step in which adsorbed Rh(CH2CHCH2)2 and adsorbed O react to give adsorbed Rh(CH2CHCH2)(CH2CHCH) and adsorbed OH on Rh(100) by RPBE//rev-vdW-DF2 → transition-state energy relative to the separately adsorbed reactants 0.82 eV
reaction Cu(acac)2* + H* → Cu(acac)* + Hacac* on Al/Cu-terminated η2-CuAl(001) (axes b < c < a), Hacac: acetylacetone (enol), acac: acetylacetonate by optB88-vdW//rev-vdW-DF2 (remark: the same calculation in rev-vdW-DF2 missed its lab check; the path's real top is probably higher; only an estimate, as no saddle converged) → transition-state energy relative to the separately adsorbed reactants 1.67 eV
the reaction dmap* + H2O2* → Hdmap* + OOH* on Cu(111), Hdmap: 1-dimethylamino-2-propanol, dmap: 1-dimethylamino-2-propoxide by RPBE//rev-vdW-DF2 → transition-state energy relative to the separately adsorbed reactants 0.22 eV
the reaction NH3* + O* → NH2* + OH* on Al-terminated NiAl(100) by optB88-vdW//rev-vdW-DF2 (remark: the same calculation in rev-vdW-DF2 missed its lab check; a lower minimum lies just before the saddle) → transition-state energy relative to the separately adsorbed reactants 0.04 eV
reaction Al(CH3)3* + ZrF4* → Al(CH3)3F* + ZrF3* on Al-terminated D023-ZrAl3(110) by rev-vdW-DF2 (remark: this method missed its lab check; the barrier may be too low, as DFT didn't follow the whole path) → transition-state energy relative to the separately adsorbed reactants 1.53 eV
reaction HfCp2Cl2* + H* → HfCp2Cl* + HCl* on Hf/N-terminated HfN(100) by optB88-vdW//rev-vdW-DF2 (remark: the same calculation in rev-vdW-DF2 missed its lab check; only an estimate, as no saddle converged; a reactant or product has no intact minimum) → transition-state energy relative to the separately adsorbed reactants 2.29 eV
reaction Ru(C2H5)Cp(CO)2* + O* → Ru(C2H5)(CO)2* + cyclo[CH(O)CHCHCHCH]* on Ru(0001) precovered with 5.0 O per nm², simulation cell of 1.59 nm² in the surface plane by r2SCAN+rVV10//rev-vdW-DF2 (remark: the same calculation in rev-vdW-DF2 missed its lab check on clean surfaces' barriers; the barrier may be too high, as the path starts above the reactants' lowest state; only an estimate, as no saddle converged) → transition-state energy relative to the separately adsorbed reactants 2.15 eV
reaction Ir(acac)(CO)2* + H* → Ir(CO)2* + Hacac* on Ir(211) precovered with 5.5 H per nm², 1.82 nm² cell, Hacac: acetylacetone (enol), acac: acetylacetonate by r2SCAN+rVV10//rev-vdW-DF2 (remark: the same calculation in rev-vdW-DF2 missed its lab check on clean surfaces' barriers; an adsorbed state may be short-lived; the barrier may be too low, as DFT didn't follow the whole path; DFT didn't follow the whole path) → transition-state energy relative to the separately adsorbed reactants 1.26 eV
the reaction H2O* + I* → HI* + OH* on Mo(110) precovered with 6.2 I per nm², 1.12 nm² cell by RPBE//rev-vdW-DF2 (remark: the path may rise further; only an estimate, as no saddle converged; the top lies below the separated reactants or products) → transition-state energy relative to the separately adsorbed reactants 0.73 eV, reverse E_a relative to isolated adsorbed products -0.40 eV
the reaction CH3C(O)O* + O* → CH2C(O)O* + OH* on Pt(111) by r2SCAN+rVV10//rev-vdW-DF2 (remark: the same calculation in rev-vdW-DF2 missed its lab check) → transition-state energy relative to the separately adsorbed reactants 1.92 eV
AlH(CH3)2Cl* + RuCl(CO)3* -> Al(CH3)2Cl* + RuHCl(CO)3* on Al/Ru-terminated RuAl (110) by optB88-vdW//rev-vdW-DF2 (remark: the same calculation in rev-vdW-DF2 missed its lab check; the path's real top is probably higher; only an estimate, as no saddle converged) → transition-state energy relative to the separately adsorbed reactants 1.47 eV
the reaction Mo((CH3)3CN)2(N(CH3)2)2* + H* → Mo((CH3)3CN)2(N(CH3)2)* + HN(CH3)2* on Si-terminated tetragonal MoSi2(112) precovered with 4.8 H per nm², 1.65 nm² cell by rev-vdW-DF2 (remark: this method missed its lab check on clean surfaces' barriers; the surface itself rearranges) → transition-state energy relative to the separately adsorbed reactants 1.02 eV
Ni(N,N,N',N'-tetramethylethylenediamine)Cl2* + Si* → Ni(N,N,N',N'-tetramethylethylenediamine)Cl* + SiCl* on Ni(111), tmeda: tetramethylethylenediamine by rev-vdW-DF2 (remark: this method missed its lab check; the path may rise further; only an estimate, as no saddle converged; the top lies below the separated reactants or products) → transition-state energy relative to the separately adsorbed reactants -0.17 eV